DFT results

At the r²SCAN level, ordered Hf0.5Zr0.5O2 (001) in #2 (terminated by O over O and Zr) shows an energy of occupied surface states above the valence band maximum of 0.27 eV and a mean in-plane tensile surface stress of 3.2 N/m.

According to r2SCAN+U, a random alloy of Sr3V1.5Mn0.5O7 in I4/mmm has an average first-neighbour V–O interatomic distance of 1.92 Å and an average first-neighbour Mn–O interatomic distance of 1.98 Å.